Formula	Case	Functional	Calculated band gap [eV]
germanium disulfide	two-dimensional (2D) nanosheet, uniaxial strain of +1.5% in the sheet plane, transverse to the shortest primitive vector	HSE06@PBE	2.44